formula & space group & case & method & remark & result \\
\hline
cubic LiSc$_3$ & Pm$\bar{3}$m & - & DFT (PBE) & doubtful & average DOS within approximately ±0.4 eV of the Fermi level 1.886 states/eV per atom \\
monoclinic HfTiSn$_2$S$_8$ & C2/m & neutral S vacancy (V$_\text{S}$) (next to 2 Sn and 1 Ti), 24-atom simulation cell & DFT (PBE) & - & mean outward relaxation of the nearest neighbours around the defect 0.232 Å; maximum atomic displacement in the host lattice 0.417 Å \\